Computed values

[B3LYP] SnGaKSe4 (space group I222): formation enthalpy = -0.8 eV/atom